DFT results

Q: What does r2SCAN+D3(BJ) give for HgSiN2 in P-6m2?
A: The density of electronic states g(E) within roughly 0.2 eV on either side of the Fermi level is 0.435 states/eV per atom and the mean carrier speed at the Fermi energy is 4.317 10⁵ m/s.

Q: What does DFT (LDA) give for ZnAuAlO4 in R3m (at 4 GPa)?
A: The density of electronic states g(E) within roughly 0.2 eV on either side of the Fermi level is 0.322 states/eV per atom.

Q: What does DFT-PBE give for fcc nickel?
A: The density of electronic states g(E) within roughly 0.2 eV on either side of the Fermi level is 1.673 states/eV per atom, the mean carrier speed at the Fermi energy is 2.822 10⁵ m/s, the spin polarization around the Fermi energy is -78.99 %, the arithmetic mean of the Voigt and Reuss shear moduli is 96.21 GPa, the Young's modulus (Voigt–Reuss–Hill average) is 249.0 GPa and the C12 is 161.4 GPa.
Experimentally, Ni (Fm-3m) has a shear modulus of 79 GPa (soft-annealed), a Young's modulus of 207 GPa (bulk) and a C12 of 147.3 GPa (cubic, single crystal, 298 K).

Q: What does revTPSS give for Ba2RuTaO6 in P4/mmm?
A: The density of electronic states g(E) within roughly 0.2 eV on either side of the Fermi level is 0.239 states/eV per atom, the spin polarization around the Fermi energy is -57.07 % and the largest local magnetic moment (spin contribution) is 0.812 μ_B.

Q: What does PBE+D3(BJ) give for GaCuSeTe in P-6m2?
A: The density of electronic states g(E) within roughly 0.2 eV on either side of the Fermi level is 0.220 states/eV per atom.

Task: estimate the DFT-PBE result for VRuO4 in Cmmm (+2% biaxial strain in the (001) plane).
Answer: density of electronic states g(E) within roughly 0.2 eV on either side of the Fermi level 0.583 states/eV per atom, ΔE vs. the undeformed cell 10.14 meV atom⁻¹ and average in-plane stress (σxx + σyy)/2 (tensile > 0) 8.274 GPa

Task: estimate the SCAN result for the aluminum tungsten nitride AlWN2 in P-3m1.
Answer: density of electronic states g(E) within roughly 0.2 eV on either side of the Fermi level 0.222 states/eV per atom and mean carrier speed at the Fermi energy 7.602 10⁵ m/s

Task: estimate the DFT-PBEsol result for V2CGe in P63/mmc (on the lattice of Cr2CGe).
Answer: density of electronic states g(E) within roughly 0.2 eV on either side of the Fermi level 0.621 states/eV per atom

Task: estimate the LAK result for EuGaAl3 intermetallic in I-4m2 (+2% (001) biaxial strain) (remark: doubtful).
Answer: density of electronic states g(E) within roughly 0.2 eV on either side of the Fermi level 0.301 states/eV per atom and spin polarization around the Fermi energy 31.19 %

Q: What does vdW-DF give for Ta2Ag intermetallic in Cmmm (fixed Mo2Ag cell)?
A: The density of electronic states g(E) within roughly 0.2 eV on either side of the Fermi level is 0.797 states/eV per atom.

Q: What does WC give for Fe6ZnSn intermetallic in P2/m?
A: The density of electronic states g(E) within roughly 0.2 eV on either side of the Fermi level is 0.719 states/eV per atom, the spin polarization around the Fermi energy is -30.95 % and the largest local magnetic moment (spin contribution) is 2.624 μ_B.

Task: estimate the DFT (LDA) result for the rubidium gallium copper arsenide RbGaCuAs2 in P-4m2 (under 8 GPa pressure) (remark: doubtful).
Answer: density of electronic states g(E) within roughly 0.2 eV on either side of the Fermi level 0.194 states/eV per atom

Q: What does DFT-PBE give for Ga5P2Bi3 in Imm2?
A: The density of electronic states g(E) within roughly 0.2 eV on either side of the Fermi level is 0.080 states/eV per atom.

Q: What does DFT-PBEsol give for the niobium tungsten molybdenum silicide NbWMoSi6 in Imm2 (under 8 GPa pressure)?
A: The density of electronic states g(E) within roughly 0.2 eV on either side of the Fermi level is 0.243 states/eV per atom.

Task: estimate the rev-vdW-DF2 result for the tantalum platinum selenide TaPtSe4 in P2/m.
Answer: density of electronic states g(E) within roughly 0.2 eV on either side of the Fermi level 0.567 states/eV per atom

Task: estimate the DFT-r2SCAN result for L12 Ni3Pt in Pm-3m (remark: doubtful).
Answer: density of electronic states g(E) within roughly 0.2 eV on either side of the Fermi level 1.249 states/eV per atom and mean carrier speed at the Fermi energy 2.683 10⁵ m/s

Q: What does DFT-PBE give for hcp Ag in P63/mmc (-0.5% uniaxial strain along [0001])?
A: The density of electronic states g(E) within roughly 0.2 eV on either side of the Fermi level is 0.295 states/eV per atom, the ΔE vs. the undeformed cell is 0.173 meV atom⁻¹ and the applied uniaxial stress (σ > 0 for tension) is -0.579 GPa.

Q: What does LAK give for Pb4C3Ge in P3m1?
A: The density of electronic states g(E) within roughly 0.2 eV on either side of the Fermi level is 0.302 states/eV per atom.

Q: What does DFT-PBEsol give for MnCoPt3Pd3 intermetallic in P-4m2 (-3.6% [001] uniaxial strain, lateral dimensions fixed)?
A: The density of electronic states g(E) within roughly 0.2 eV on either side of the Fermi level is 1.314 states/eV per atom, the spin polarization around the Fermi energy is -34.62 % and the largest local magnetic moment (spin contribution) is 3.886 μ_B.

Task: estimate the DFT-PBE result for C11b Ni2Ta.
Answer: density of electronic states g(E) within roughly 0.2 eV on either side of the Fermi level 0.451 states/eV per atom, mean carrier speed at the Fermi energy 4.061 10⁵ m/s, isotropically averaged Drude plasma energy 4.117 eV, intraband plasma frequency ωp (E ∥ ab) 4.257 eV, c-axis Drude plasma frequency 3.824 eV and directionally averaged resistivity–mean free path product 13.41 10⁻¹⁶ Ω m²

Q: What does vdW-DF-cx give for LuPtCd2 intermetallic in P4/mmm (fixed LuPtIn2 cell)?
A: The density of electronic states g(E) within roughly 0.2 eV on either side of the Fermi level is 0.579 states/eV per atom and the mean carrier speed at the Fermi energy is 5.984 10⁵ m/s.

Q: What does MS2 give for CuPt-type AgPt?
A: The density of electronic states g(E) within roughly 0.2 eV on either side of the Fermi level is 0.410 states/eV per atom and the mean carrier speed at the Fermi energy is 8.255 10⁵ m/s.

Q: What does r2SCAN+D3(BJ) give for Zn3CTe in Pmmm (under 4 GPa pressure)?
A: The density of electronic states g(E) within roughly 0.2 eV on either side of the Fermi level is 0.197 states/eV per atom.

Task: estimate the DFT-r2SCAN result for Sc4GeAlC2 in P-6m2.
Answer: density of electronic states g(E) within roughly 0.2 eV on either side of the Fermi level 0.309 states/eV per atom

Task: estimate the DFT-PBE result for TiCu intermetallic in P-6m2.
Answer: density of electronic states g(E) within roughly 0.2 eV on either side of the Fermi level 1.170 states/eV per atom, mean carrier speed at the Fermi energy 2.693 10⁵ m/s, C11 111.7 GPa, C12 144.1 GPa, C13 73.38 GPa and C33 232.4 GPa

Q: What does rev-vdW-DF2 give for NbCr2Si6 in C222?
A: The density of electronic states g(E) within roughly 0.2 eV on either side of the Fermi level is 0.453 states/eV per atom.

Task: estimate the DFT-r2SCAN result for Hf2MoCN2 in P3m1 (-1.5% biaxial strain in the (0001) plane, other dimensions held).
Answer: density of electronic states g(E) within roughly 0.2 eV on either side of the Fermi level 0.324 states/eV per atom

Task: estimate the DFT-PBEsol result for NbWCo4 intermetallic in F-43m (-2.25% [110] uniaxial strain, lateral dimensions fixed).
Answer: density of electronic states g(E) within roughly 0.2 eV on either side of the Fermi level 1.653 states/eV per atom, largest local magnetic moment (spin contribution) 0.017 μ_B, applied uniaxial stress (σ > 0 for tension) -11.52 GPa and spin polarization around the Fermi energy -4.80 %

Q: What does DFT-PBE give for WPb2 intermetallic in P6_222 (under 1.5 GPa pressure)?
A: The density of electronic states g(E) within roughly 0.2 eV on either side of the Fermi level is 0.674 states/eV per atom.

Task: estimate the DFT-r2SCAN result for the niobium molybdenum oxide NbMoO5 in I4mm.
Answer: density of electronic states g(E) within roughly 0.2 eV on either side of the Fermi level 0.287 states/eV per atom

Task: estimate the r2SCAN+D3(BJ) result for ordered Hf0.5Zr0.5SeTe in P2/m (-2.4% strain applied along the [001] axis).
Answer: density of electronic states g(E) within roughly 0.2 eV on either side of the Fermi level 0.090 states/eV per atom, ΔE vs. the undeformed cell 4.833 meV atom⁻¹ and applied uniaxial stress (σ > 0 for tension) -2.231 GPa

Q: What does DFT-r2SCAN give for LaLuTi2O6 in I-42m (on the lattice of LaLuAl2O6)?
A: The density of electronic states g(E) within roughly 0.2 eV on either side of the Fermi level is 0.490 states/eV per atom.